First-principles data

Calculations on Rh3NiAl4 [P4/mmm] with PBEsol yield a volume of 13 Å^3/atom.
With SevenNet-0 (machine-learned potential), we obtain for tetragonal AlCoIrMn [P4222, tetragonal] a transverse sound velocity v_t of the polycrystalline aggregate of 2.293 km s⁻¹ and a Debye temperature from elastic constants of 327.4 K.
Calculations on trigonal MnCaF6 [P312, trigonal] with WC yield a volume of 14 Å^3/atom.
Calculations on trigonal Ga2Co2Se5 [P-3m1, trigonal] with rVV10+SOC yield a density of states within about 0.2 eV of the Fermi energy of 0.256 states/eV per atom, a largest on-site spin moment of 1.025 μ_B and a largest single-atom μ_orb (magnitude) of 0.072 μ_B.
Calculations on orthorhombic Al4Ni2MoTi [Pmm2, orthorhombic] with PET-OMat-S (machine-learned potential) yield a bulk elastic modulus of 142 GPa.
Calculations on monoclinic Mn2Cl2BrI [Cm, monoclinic] (parallel spin alignment) with r2SCAN+rVV10 yield a volume of 26 Å^3/atom.
Calculations on monoclinic Mo12AlTi [P2/m, monoclinic] (under an applied pressure of 3 GPa) with PET-OMAD-S (machine-learned potential) yield a volume of 15 Å^3/atom.
With PBEsol+DMFT, we obtain for CoNiAgAl3 [I4/mmm] a max. long-lived d moment (PM state) of 0.275 μ_B, a max. instantaneous d moment of 1.327 μ_B and a quasiparticle mass enhancement 1/Z of 1.361.